First-principles data

Ta2C, (10-10) film, about 11 Å thick by rev-vdW-DF2 -> density of states within about 0.2 eV of the Fermi level 0.690 states/eV per atom